DFT results

Within r2SCAN+rVV10, Sc$_{3}$AsTe in P2$_{1}$/m, no. 11 (remark: the magnetic order is undecided) is found to have a net magnetic moment μ of 0.00 μ_B/atom.
Within HSE06, AgAlCr$_{4}$Se$_{8}$ in F$\bar{4}$3m, no. 216 is found to have a calculated E$_{g}$ of 1.35 eV.
MgVO$_{3}$ in Cmcm, no. 63 (temperature: 300, mass of: Mg, mass: 182.4) was studied in Boltzmann equation in r2SCAN, with Mg's mass set to 182.4 (remark: without scattering by spins), where its phonon thermal conductivity along the b axis at room temperature from r²SCAN Boltzmann transport calculations with the mass of one atomic species modified equals 6.63 W/m-K and its c-axis lattice thermal conductivity at room temperature from the Boltzmann transport equation in r2SCAN with the atomic mass of one element altered equals 11.11 W/m-K.
Ni$_{2}$Co$_{3}$O$_{8}$ in C2/m, no. 12 was studied in r²SCAN, where its G equals 94 GPa and its Young's modulus equals 241 GPa.
Within r2SCAN, with independent particles, SrZn in Cmcm, no. 63 is found to have a k$_{film}$(193 nm) of 1.22, a thin-film refractive index (n) at λ = 193 nm of 0.99 and a thickness giving an optical density (OD) of 3 at a wavelength of 193 nm of 92 nm.
Within r2SCAN+rVV10, Nd$_{2}$InGa$_{2}$ in P4/mbm, no. 127 is found to have a theoretical density of 7.33 g/cm³, a formation energy with respect to competing phases of 12 meV/atom and a DOS(E$_{F}$) of 0.66 per eV per atom.
Within r2SCAN with the gap of HSE06, with independent particles, Y$_{2}$Si$_{3}$O$_{3}$N$_{4}$ in P$\bar{4}$2$_{1}$m, no. 113 is found to have a n$_{max}$ at 532 nm of 2.04.
The (101) surface of Tb5SnTe5 in C2/m was studied in r2SCAN+rVV10, where its γ$_{surf}$ equals 0.65 J m⁻².
α-iron(II) sulphate in Cmcm, no. 63 was studied in r2SCAN+U, where its phonon mean free path at 50% cumulative lattice thermal conductivity at room temperature (BTE, r2SCAN+U) equals 14.7 nm and its relative weight of four-phonon processes in the scattering of heat-conducting phonons at room temperature (r2SCAN+U Boltzmann transport) equals 10.9 %.
Within r2SCAN+U, Rb$_{2}$BaCr$_{2}$O$_{8}$ in R$\bar{3}$m, no. 166 is found to have a theoretical density of 4.16 g/cm³ and a formation energy with respect to competing phases of -14 meV/atom.
Within r²SCAN, CaCdO2 in P4/mmm is found to have a theoretical density of 5.74 g/cm³, a formation energy with respect to competing phases of 2 meV/atom and a crystal binding energy relative to isolated atoms of 4.46 eV per atom.
Within r²SCAN, a (21$\bar{3}$1)-oriented Sc$_{6}$SbO$_{12}$ surface in R$\bar{3}$, no. 148 is found to have an E$_{vac}$ − E$_{VBM}$ of 6.42 eV.
TaNbB in Cmcm, no. 63 was studied in Eliashberg theory (on r2SCAN's linear response, with PBEsol's spin-orbit correction), where its electronic heat capacity coefficient calculated with r2SCAN, after any correction for spin-orbit interaction equals 4.75 mJ/(mol K²), its superconducting transition temperature from anisotropic Eliashberg theory in r2SCAN, including any correction for spin-orbit coupling equals 0.0 K, its electron-phonon coupling constant λ equals 0.33, its isotropic Eliashberg T$_{c}$ (r2SCAN, SOC-corrected where applicable) equals 0.0 K, its electron–phonon coupling constant times mean square phonon energy (r2SCAN, including any spin–orbit correction) equals 333 meV² and its α²F-weighted log-average phonon energy from r2SCAN, including any correction for SOC equals 22.7 meV.
Pb$_{2}$ZrS$_{4}$ in Pbam, no. 55 was studied in evGW0 from r2SCAN, where its E$_{g}$^dir (evGW₀) equals 2.19 eV.
The (113) surface of In11S16 in P-4m2 was studied in r²SCAN, where its γ$_{surf}$ equals 0.39 J m⁻².
Within PBEsol, Pt$_{3}$In$_{7}$ in Im$\bar{3}$m, no. 229 is found to have a formation energy of -0.45 eV per atom.